Simulation summary

When S3 Sc2(001) surface (No. 70) (21.8 Å film) is calculated with GGA-PBEsol, the surface energy is 0.59 J/m^2.
We ran HSE on Mn substituting for Sc (site 2 of 5) in YSc5InN7 (R3m) (1 in 15) (remark: doubtful) and found that its theoretical largest Eg near the Fermi energy is 1.180 eV.
When Ga3 N1 P1 Sb1(11-20) surface (No. 156) (5.6 Å film) is calculated with HSE (remark: doubtful: it includes the strain energy of another functional's geometry), the surface energy is 0.28 J/m^2.
We ran GGA-PBEsol on As6 B4 Ga3 In1 Sb2 (No. 1) and found that its formation energy is 0.11 eV atom⁻¹.